[RPBE] a single Ru adatom on Co(0001) with In in a quarter of its top layer (remark: the adatom is metastable, as it's lower once it enters or rearranges the surface; the added element's arrangement is assumed): nearest Co neighbor distance at the minimum-energy binding site = 2.41 Å, vertical adatom height in the most favourable adsorption site, referenced to the clean surface's outermost atom = 0.87 Å, atoms-in-molecules (AIM) charge at the lowest-energy site = -0.32 e, Hirshfeld spin moment (absolute value) of the adsorbed atom at its global-minimum adsorption site = 1.90 Bohr magnetons